CuCdZnO$_{3}$ (P3m1)
functional: SevenNet-l3i5 (machine-learned potential)
single-crystal elastic constant C44: 12.19 GPa

InBSb$_{2}$ (P3m1)
functional: PET-OMat-S (machine-learned potential)
single-crystal elastic constant C44: 17.57 GPa

Pb$_{2}$Si$_{3}$Ge$_{5}$ (I$\bar{4}$m2)
functional: PET-MAD-S 1.6 (machine-learned potential)
single-crystal elastic constant C44: 38.57 GPa

LiNi$_{2}$Si (P6$_{3}$/mmc)
functional: SevenNet-l3i5 (machine-learned potential)
single-crystal elastic constant C44: 41.05 GPa
Hill-averaged Poisson ratio: 0.318
polycrystalline longitudinal sound velocity: 6.203 km s⁻¹
S-wave velocity of the polycrystalline material: 3.203 km s⁻¹
θ$_{D}$ from elastic constants: 464.0 K